Simulation summary

formula  symmetry  case  theory  remark  result
ordered Sn1.5GeSi0.5N4  Pm, No. 6  vanadium at the Sn position (site 1 of 3), 16.7% V doping  LDA  -  net spin magnetic moment per cell 0.926 Bohr magnetons; largest local magnetic moment (spin contribution) 0.771 Bohr magnetons
Al8P3As5  R3m  neutral Al vacancy (site 8 of 8), 48-atom cell  PBEsol  doubtful: the moment doesn't fit the electron count, so bands are partly filled on this k-mesh  net spin magnetic moment per cell 1.206 Bohr magnetons; largest local magnetic moment (spin contribution) 0.122 Bohr magnetons
ordered ZrS1.5Se0.5  P3m1, No. 156  point defect Va_S^{0} (site 2 of 3), supercell of 24 atoms  rSCAN  doubtful: the moment doesn't fit the electron count, so bands are partly filled on this k-mesh  net spin magnetic moment per cell 1.766 Bohr magnetons; largest local magnetic moment (spin contribution) 0.240 Bohr magnetons
rutile TiO2  -  point defect F_O, 1 out of 16  AM05  doubtful  net spin magnetic moment per cell 0.280 Bohr magnetons; largest local magnetic moment (spin contribution) 0.049 Bohr magnetons
HfS2  -  point defect Va_Hf^{0} in a sheet, supercell of 36 atoms  PBE  doubtful: the moment doesn't fit the electron count, so bands are partly filled on this k-mesh  net spin magnetic moment per cell 2.957 Bohr magnetons; largest local magnetic moment (spin contribution) 0.451 Bohr magnetons
WMoS4  P-6m2  neutral W-on-S antisite (next to 3 Mo), 24-atom cell  rev-vdW-DF2  -  net spin magnetic moment per cell 2.002 Bohr magnetons; largest local magnetic moment (spin contribution) 1.313 Bohr magnetons
GaAl5P6  Pm, No. 6  point defect Se_P (site 6 of 6), 1 out of 12  AM05  doubtful  net spin magnetic moment per cell 0.316 Bohr magnetons; largest local magnetic moment (spin contribution) 0.028 Bohr magnetons
RbH  I4/mmm, No. 139  point defect Rb_i^{0}, biaxial ε∥ = -2% on (001), 32 atoms/cell  HSE06  doubtful  net spin magnetic moment per cell 1 Bohr magnetons
CdO  Imm2, No. 44  point defect Va_Cd^{0}, biaxial ε∥ = -1% on (110), 32 atoms/cell  PBEsol  doubtful: the moment doesn't fit the electron count, so bands are partly filled on this k-mesh  net spin magnetic moment per cell 1.733 Bohr magnetons; largest local magnetic moment (spin contribution) 0.209 Bohr magnetons
MoSTe  P3m1  N substituting for S (site 4 of 4), 25% N  PBE0  doubtful  net spin magnetic moment per cell 0.440 Bohr magnetons; largest local magnetic moment (spin contribution) 0.203 Bohr magnetons
Tl3SbS3  R3m  neutral Sb-on-S antisite, 28-atom cell  r2SCAN  doubtful  net spin magnetic moment per cell 0.333 Bohr magnetons; largest local magnetic moment (spin contribution) 0.076 Bohr magnetons
ordered In0.5Al0.5As  P1, No. 1  point defect Va_As^{0} (site 1 of 6), supercell of 24 atoms  PBEsol  doubtful  net spin magnetic moment per cell 0.051 Bohr magnetons; largest local magnetic moment (spin contribution) 0.004 Bohr magnetons